DFT results

Within r²SCAN+rVV10, a near-interface Si dangling-bond defect backed by one N and two C at nitrided SiO2 on 4H-SiC(11-20) (0.6 Å into the 4H-SiC from interface 1, total charge 0, reaction: Si-H + NH3 → Si-NH2 + H2) (remark: one path at one site in one model; a lower spin state wasn't relaxed; not checked against measurements) is found to have a barrier for the forward reaction of 3.54 eV and a reverse reaction barrier of 4.26 eV.